Calculated properties

Q: What does r2SCAN give for CaMnBeP2 (P3m1)?
A: The shear modulus μ is 48 GPa and the modulus of elasticity in tension is 118 GPa.

Q: What does r2SCAN give for CoPd5Bi4Se4 (C2)?
A: The shear modulus μ is 13 GPa and the modulus of elasticity in tension is 37 GPa.